{"formula": "Si(111) surface with each topmost Si atom bonded to one H atom", "case": "etch step (*Si)GeF3 → *SiF + GeF2(g) (GeF2 leaving), lateral cell size: 1.15 nm²", "xc": "HSE06-D3(BJ)//r2SCAN+rVV10", "remark": "its k-points omit Γ, so the gap may be too wide", "vacuum-aligned lowest unoccupied level of the product slab, free of gaseous products [eV]": -3.66}